[PET-OMAD-S (machine-learned potential)] Sn5STe4 (I4/mmm, No. 139), -0.75% uniaxial strain along [001]: strain-induced change in total energy = 0.671 meV atom⁻¹, σ (uniaxial, tension positive) = -0.977 GPa